{"formula": "α-cristobalite SiO₂(101) surface with 4.9 single silanol groups per nm²", "case": "band of the symmetric Mo-Cl stretch of Cl bonded to Mo (one mode per cell) at the reacting site after the step O-MoCl4* + N2H4 → O-MoCl3(NHNH2)* + HCl (earlier: MoCl5 binds at O-H and loses Cl as HCl), cell area 1.6 nm²", "xc": "PBEsol", "remark": "such values missed their lab check in r2SCAN+rVV10; the product may have lower forms; less sure, as it couples to atoms that were held", "harmonic wavenumber [cm-1]": 386}